triclinic MgMn₂GaO₆ [#1] | r2SCAN+U | mean onsite force constant of the magnesium atoms 175 N/m | mean onsite force constant of the manganese atoms 363 N/m | mean onsite force constant of the gallium atoms 265 N/m | mean onsite force constant of the oxygen atoms 213 N/m
monoclinic Sr₃Ge₂As₄ [#14] | r2SCAN and r2SCAN+rVV10 | static dielectric constant 15.9
double perovskite Sr₂AlNbO₆, CB electrons | r2SCAN+SOC | thermopower at 900 K for a doping level of 1e+18 cm⁻³ -798 uV/K | thermopower at 900 K for a doping level of 1e+19 cm⁻³ -600 uV/K | thermopower at 900 K for a doping level of 1e+20 cm⁻³ -402 uV/K | thermopower at 900 K for a doping level of 1e+21 cm⁻³ -212 uV/K
tetragonal AlCrSnO₆ [#102], at T = 300 K | r2SCAN+U | phonon frequency below which 50% of the heat is carried for a grain size of 100 nm 116 cm⁻¹ | phonon frequency below which 90% of the heat is carried for a grain size of 100 nm 301 cm⁻¹